First-principles data

gas-phase reaction of TiCl4 with CH3CH(CH3)OH to form Ti(CH3CH(CH3)O)Cl3 by proton transfer and HCl elimination by PBE0-D3(BJ)//ωB97X-D3(BJ) (remark: the same calculation in ωB97M-V missed its lab check on activation energies) → activation enthalpy at 298 K relative to the separated reactants on the singlet surface 4.5 kJ/mol
the gas-phase reaction ZnF2 + H2O → ZnF(OH) + HF by r2SCAN-D4//PBE0-D3(BJ) (remark: not checked against measurements; the saddle lies below the separated products; the reactants first form a complex; the barrier from the reactants' complex may be much higher) → apparent enthalpy barrier of the single step at 298 K, relative to infinitely separated reactants -23.2 kJ/mol
gas-phase abstraction reaction of H atoms with ScBr3 to give ScBr2 and HBr by r2SCAN-D4//ωB97X-D3(BJ) (remark: the same calculation in ωB97M-V missed its lab check on activation energies; the saddle lies below the separated products) → doublet TS enthalpy relative to isolated reactants (T = 298 K) 10.0 kJ/mol
the gas-phase reaction Zr(N(CH3)2)4 + HOSiH2OSiH2OH → Zr(OSiH2OSiH2OH)(N(CH3)2)3 + HN(CH3)2, path: proton relay through the neighboring OH; second reactant: a molecular model of a pair of neighbouring silanols; surface modeled: silica by r2SCAN-D4//ωB97X-D3(BJ) (remark: not checked against measurements; the direct proton transfer may be lower) → activation enthalpy at 298 K relative to the separated reactants on the singlet surface -76.8 kJ/mol
gas-phase reaction Al(CH3CH(CH2)CH3)2F → AlH(CH3CH(CH2)CH3)F + CH3C(CH2)CH3 by CCSD(T)//PBE0-D3(BJ) (remark: the same calculation in ωB97M-V missed its lab check on main-group barriers) → enthalpy barrier at 298 K for one step 121.6 kJ/mol
gas-phase silylation Si(CH3)3(N(CH3)2) + SiH4 → CH3Si(CH3)2SiH3 + HN(CH3)2 by CCSD(T)//ωB97X-D3(BJ) (remark: not checked against measurements) → activation enthalpy at 298 K relative to the separated reactants on the singlet surface 192.0 kJ/mol
gas-phase reaction SiH3(NEt2) + NH3 → SiH3(NH2) + HNEt2 by CCSD(T)//PBE0-D3(BJ) (remark: not checked against measurements; the barrier from the reactants' complex may be much higher) → apparent enthalpy barrier of the single step at 298 K, relative to infinitely separated reactants 108.7 kJ/mol
gas-phase SiH4 activation by IrCl(CO)3 through oxidative addition to yield IrH(SiH3)Cl(CO)3 by PW6B95-D3(BJ)//ωB97X-D3(BJ) (remark: the same calculation in ωB97M-V missed its lab check on activation energies) → activation enthalpy at 298 K relative to the separated reactants on the singlet surface 16.9 kJ/mol
the gas-phase reaction CH3CH2SH + Si(NH2)(OSiH3)3 → NH3 + Si(OSiH3)3(SCH2CH3), second reactant: a molecular model of an amino group on oxide; surface modeled: silicon oxynitride by PW6B95-D3(BJ)//ωB97X-D3(BJ) (remark: not checked against measurements) → activation enthalpy at 298 K relative to the separated reactants on the singlet surface 90.7 kJ/mol
gas-phase reaction TaI5 + HF → TaFI4 + HI by ωB97M-V//PBE0-D3(BJ) (remark: not checked against measurements; the barrier from the reactants' complex may be much higher) → apparent enthalpy barrier of the single step at 298 K, relative to infinitely separated reactants 3.6 kJ/mol, apparent Gibbs free energy barrier of the single step at 298 K and 1 bar, relative to infinitely separated reactants 45 kJ/mol, apparent Gibbs free energy barrier of the single step at 500 K and 1 bar, relative to infinitely separated reactants 74 kJ/mol, apparent Gibbs free energy barrier of the single step at 700 K and 1 bar, relative to infinitely separated reactants 103 kJ/mol
gas-phase protolysis RuCp2 + HCl → RuCpCl + CpH by r2SCAN-D4//ωB97X-D3(BJ) (remark: the same calculation in ωB97M-V missed its lab check on activation energies; the saddle lies below the separated products) → activation enthalpy at 298 K relative to the separated reactants on the singlet surface 128.7 kJ/mol
abstraction HfF4(g) + CH3(g) → HfF3(g) + CH3F(g) by PBE0-D3(BJ)//ωB97X-D3(BJ) (remark: the same calculation in ωB97M-V missed its lab check on activation energies; strong spin-orbit coupling is left out) → doublet TS enthalpy relative to isolated reactants (T = 298 K) 195.9 kJ/mol
gas-phase reaction GaMe2(NHiPr) → GaHMe2 + HN=CMe2 by PBE0-D3(BJ) (remark: not checked against measurements; the saddle lies below the separated products) → one-step enthalpic barrier at 298 K 133.4 kJ/mol, entropy of activation at 298 K and 1 bar (one step) -13 J/(mol K)
the gas-phase ligand exchange BCl3 + SiH4 → BHCl2 + SiH3Cl by PBE0-D3(BJ)//ωB97X-D3(BJ) (remark: not checked against measurements) → activation enthalpy at 298 K relative to the separated reactants on the singlet surface 84.5 kJ/mol
gas-phase reaction BiEt3 → BiHEt2 + C2H4 by ωB97M-V//PBE0-D3(BJ) (remark: not checked against measurements) → one-step enthalpic barrier at 298 K 236.7 kJ/mol, one-step free-energy barrier, ΔG‡, at T = 298 K and p = 1 bar 235 kJ/mol, one-step free-energy barrier, ΔG‡, at T = 500 K and p = 1 bar 234 kJ/mol, one-step free-energy barrier, ΔG‡, at T = 700 K and p = 1 bar 232 kJ/mol
the gas-phase reaction Zr(NEt2)(OMe)3 → ZrH(OMe)3 + EtN=CHMe by ωB97M-V//PBE0-D3(BJ) (remark: not checked against measurements; the saddle lies below the separated products) → one-step enthalpic barrier at 298 K 151.0 kJ/mol, one-step free-energy barrier, ΔG‡, at T = 298 K and p = 1 bar 157 kJ/mol, one-step free-energy barrier, ΔG‡, at T = 500 K and p = 1 bar 160 kJ/mol, one-step free-energy barrier, ΔG‡, at T = 700 K and p = 1 bar 162 kJ/mol
gas-phase reaction GeMe3(OtBu) → GeMe3(OH) + Me2C=CH2 by ωB97M(2)//PBE0-D3(BJ) (remark: not checked against measurements) → one-step enthalpic barrier at 298 K 246.4 kJ/mol
insertion channel of the gas-phase SiF2 + MoO2Cl2 reaction leading to MoO2(SiClF2)Cl by ωB97M-V//ωB97X-D3(BJ) (remark: this method missed its lab check on activation energies; a lower saddle may exist) → activation enthalpy at 298 K relative to the separated reactants on the singlet surface 5.8 kJ/mol
the gas-phase reaction InCl2(NHMe) → InHCl2 + HN=CH2 by ωB97M-V//PBE0-D3(BJ) (remark: not checked against measurements) → one-step enthalpic barrier at 298 K 164.0 kJ/mol, one-step free-energy barrier, ΔG‡, at T = 298 K and p = 1 bar 168 kJ/mol, one-step free-energy barrier, ΔG‡, at T = 500 K and p = 1 bar 170 kJ/mol, one-step free-energy barrier, ΔG‡, at T = 700 K and p = 1 bar 171 kJ/mol
gas-phase protolysis Ir(EtCp)(cod) + HI → Ir(cod)I + EtCpH, EtCpH: 1-ethylcyclopentadiene, cod: 1,5-cyclooctadiene by PW6B95-D3(BJ)//ωB97X-D3(BJ) (remark: the same calculation in ωB97M-V missed its lab check on activation energies; the saddle lies below the separated products) → activation enthalpy at 298 K relative to the separated reactants on the singlet surface 55.5 kJ/mol
gas-phase reaction AlH3(NEtMe2) + NH3 → AlH2(NH2)(NEtMe2) + H2 by r2SCAN-D4//PBE0-D3(BJ) (remark: not checked against measurements; the barrier from the reactants' complex may be much higher) → apparent enthalpy barrier of the single step at 298 K, relative to infinitely separated reactants 56.0 kJ/mol
gas-phase reaction WO(NMe2)4 → W(O)H(NMe2)3 + MeN=CH2 by r2SCAN-D4//PBE0-D3(BJ) (remark: not checked against measurements) → one-step enthalpic barrier at 298 K 159.9 kJ/mol
gas-phase metathesis of TiI4 with SiH3N(CH3)2 to form Ti(N(CH3)2)I3 and SiH3I by r2SCAN-D4//ωB97X-D3(BJ) (remark: not checked against measurements) → activation enthalpy at 298 K relative to the separated reactants on the singlet surface 64.3 kJ/mol
gas-phase abstraction Al(CH3CH(CH3)O)(CH3)2 + OH → Al(CH3CH(CH2)O)(CH3)2 + H2O by PBE0-D3(BJ)//ωB97X-D3(BJ) (remark: the same calculation in ωB97M-V missed its lab check on activation energies; the saddle lies below the separated products) → doublet TS enthalpy relative to isolated reactants (T = 298 K) -98.5 kJ/mol
gas-phase addition of HCl to RuOF4 to form Ru(OH)ClF4 by ωB97M-V//ωB97X-D3(BJ) (remark: not checked against measurements; a structure keeps a stray imaginary mode; spin-contaminated) → activation enthalpy at 298 K relative to the separated reactants on the singlet surface 160.3 kJ/mol
gas-phase reaction SiHMe(OEt)2 + H2O → SiH(OH)(OEt)2 + CH4 by r2SCAN-D4//PBE0-D3(BJ) (remark: not checked against measurements; the barrier from the reactants' complex may be much higher) → apparent enthalpy barrier of the single step at 298 K, relative to infinitely separated reactants 144.9 kJ/mol
gas-phase silyl group transfer between Al(CH3)2Cl and SiHCl3 producing Al(SiCl3)(CH3)Cl and CH4 by ωB97M-V//ωB97X-D3(BJ) (remark: not checked against measurements) → activation enthalpy at 298 K relative to the separated reactants on the singlet surface 143.0 kJ/mol
the gas-phase reaction Ru(MeCp)(dmpd) + NH3 → Ru(dmpd)(NH2) + MeCpH, dmpd: 2,4-dimethylpentadienyl by ωB97M-V//PBE0-D3(BJ) (remark: not checked against measurements; the saddle lies below the separated products; the barrier from the reactants' complex may be much higher) → apparent enthalpy barrier of the single step at 298 K, relative to infinitely separated reactants 207.0 kJ/mol, apparent Gibbs free energy barrier of the single step at 298 K and 1 bar, relative to infinitely separated reactants 256 kJ/mol, apparent Gibbs free energy barrier of the single step at 500 K and 1 bar, relative to infinitely separated reactants 289 kJ/mol, apparent Gibbs free energy barrier of the single step at 700 K and 1 bar, relative to infinitely separated reactants 322 kJ/mol
gas-phase reaction Te(OiPr)2 + NH3 → Te(NH2)(OiPr) + iPrOH by CCSD(T)//PBE0-D3(BJ) (remark: not checked against measurements; the barrier from the reactants' complex may be much higher) → apparent enthalpy barrier of the single step at 298 K, relative to infinitely separated reactants 81.9 kJ/mol
gas-phase reaction SiCl3OC(CH3)(CHC(CH3)(O)) → CH3CCC(CH3)O + SiCl3OH by optB88-vdW//PBE0-D3(BJ) (remark: the same calculation in ωB97M-V missed its lab check on main-group barriers) → enthalpy barrier at 298 K for one step 283.5 kJ/mol
gas-phase reaction Si(CH3)2(N(CH3)2)2 + SiF(OH)(OSiH3)2 → Si(CH3)2(N(CH3)2)(OSiF(OSiH3)2) + HN(CH3)2, second reactant: a molecular model of a silanol beside a fluoride; surface modeled: silica by ωB97M-V//ωB97X-D3(BJ) (remark: not checked against measurements; part of the path wasn't followed, so the barrier may be higher) → activation enthalpy at 298 K relative to the separated reactants on the singlet surface 13.1 kJ/mol
gas-phase reaction MoOF4 + HOSiH2OSiH2OH → Mo(OSiH2OSiH2OH)(OH)F4, path: proton relay through the neighboring OH; second reactant: a molecular model of a pair of neighbouring silanols; surface modeled: silica by r2SCAN-D4//ωB97X-D3(BJ) (remark: not checked against measurements; the direct proton transfer may be lower) → activation enthalpy at 298 K relative to the separated reactants on the singlet surface 26.2 kJ/mol